Computed values

Ca₃Al₂As₄ in C2/c, No. 15 (+2.4% (010) biaxial strain) was studied in PBEsol, where its computed smallest direct gap equals 1.091 eV.

Within HSE06, BaSiP₂O₈ in C2/m, No. 12 (-3% [010] uniaxial strain, lateral dimensions fixed) is found to have a computed smallest direct gap of 7.465 eV.

BaPtSe₆ in P-1, No. 2 was studied in HSE06, where its computed smallest direct gap equals 1.762 eV and its hole mass (harmonic mean over directions) equals 0.836 m_e.

ZnCd₂HgS₄ in P-42m, No. 111 was studied in r2SCANh, where its computed smallest direct gap equals 1.762 eV.

Within GW (G0W0@r2SCAN), ScAlB₂N₄ in Pm, No. 6 is found to have a computed smallest direct gap of 3.669 eV.

BaHfIrAl in F-43m, No. 216 was studied in vdW-DF-C09 (remark: doubtful: the gap is so narrow that the bands may be crossed or inverted), where its computed smallest direct gap equals 0.726 eV.

Within HSE06+D3, 4H-tin disulfide is found to have a computed smallest direct gap of 2.536 eV. Measurements on SnS2 (CdI2 type, P-3m1) find a smallest direct gap of 2.88 eV (single crystal, forbidden direct transitions, optical absorption).

CaMgPH in R-3m (+1% biaxial strain in the (11-20) plane) was studied in HSE06, where its computed smallest direct gap equals 3.117 eV, its energy relative to the unstrained cell equals 1.216 meV/atom and its mean in-plane stress, positive in tension equals 1.036 GPa.

Within TM, Ruddlesden–Popper Sr₄Ti₃O₁₀ (-1% (001) biaxial strain) is found to have a computed smallest direct gap of 2.334 eV.

Within HSE06, SnZn₃Te₄ in P-43m, No. 215 (remark: doubtful) is found to have a computed smallest direct gap of 1.329 eV.

Within PBE0+SOC, In2Al5As4P3 in R3m (+1% biaxial strain in the (0001) plane) is found to have a computed smallest direct gap of 2.441 eV.

Within HSE06, AlBN₂ in R3m, No. 160 (under 6 GPa pressure) is found to have a computed smallest direct gap of 5.436 eV.